Hf2SnS3Se3, two-dimensional (2D) nanosheet by HSE06@PBE -> ionization potential 6.44 eV
(001) orthorhombic NaO4Cl surface, 7.1 Å thick film by PBEsol -> ionization potential 7.65 eV
(10-10) hexagonal zinc telluride surface in P6_3mc, 7.4 Å thick film by PBE+D3(BJ) -> ionization potential 5.15 eV [experiment: ZnTe (F-43m): ionisation energy = 5.79 eV]
(001) α-tin surface in Fd-3m, film thickness: 10.0 Å, termination: H by PBE -> ionization potential 4.84 eV
rhombohedral IGZO (InGaZnO4) in R3m, (11-20)-oriented surface, 8.3 Å thick film by revPBE+D3 -> ionization potential 5.91 eV
(010) alpha-HGaO2 surface, 7.4 Å thick film by HSE06@PBE -> ionization potential 8.00 eV
SnGeS2Se2, two-dimensional (2D) nanosheet by r2SCAN (remark: doubtful) -> ionization potential 6.47 eV
CdZnSSe in P3m1, (11-20) surface, 4.0 Å film by PBEsol -> ionization potential 6.12 eV
(11-20) rhombohedral Si2CGe surface in R3m, 3.4 Å thick film by PBE -> ionization potential 4.80 eV
(11-20) hexagonal KCaCO3F surface in P-6m2, 10.3 Å thick film by vdW-DF2 -> ionization potential 5.89 eV
monoclinic yttrium niobate (YNbO4) in P2/c, (001)-oriented surface, 10.6 Å thick film by LDA -> ionization potential 7.52 eV
cubic germanium diselenide (GeSe2) in Pa-3, (110)-oriented surface, 9.6 Å thick film by PBEsol -> ionization potential 4.55 eV
Mn2AsPS6, two-dimensional (2D) nanosheet by PBEsol (remark: doubtful) -> ionization potential 4.87 eV
In2SeS in P3m1, sheet, 3 layers by PBE+D3(BJ) (remark: doubtful) -> ionization potential 5.96 eV
Al2InGa3Sb6 in P31m, (10-10) surface, 13.1 Å film by PW91 -> ionization potential 4.61 eV
ilmenite-type MgGeO3 in R-3, (0001) surface, 9.3 Å film by r2SCAN -> ionization potential 5.85 eV
monoclinic W2MoS6 in Cm, two-dimensional (2D) nanosheet, layer count 3 by PBE+D3(BJ) (remark: doubtful) -> ionization potential 5.07 eV
LiOH in P4/nmm, sheet, 5 layers by r²SCAN+D3(BJ) -> ionization potential 5.21 eV
In3GaTe4 in I-42m, (100) surface, 4.1 Å film by r2SCAN -> ionization potential 5.18 eV
(11-20) trigonal Zn2SSe surface in P3m1, 5.8 Å thick film by PBEsol -> ionization potential 6.07 eV
(100) orthorhombic SiSn surface in Imm2, film thickness: 4.2 Å, termination: H by r2SCAN -> ionization potential 5.07 eV
GeSiO4 in P2/c, (001) surface, 7.0 Å film by PBEsol -> ionization potential 7.00 eV
cubic aluminum nitride (AlN) in Fm-3m, (110)-oriented surface, 15.7 Å thick film by LAK -> ionization potential 4.72 eV [experiment: AlN (P63mc): ionisation energy = 9.5 eV (air-exposed epitaxial film, unchanged after sputter and anneal, synchrotron ARUPS)]
(110) zinc-blende gallium antimonide surface in F-43m, 4.4 Å thick film by PBE -> ionization potential 4.85 eV [experiment: ionisation energy = 4.76 eV (single crystal, (110) face, photoelectric threshold)]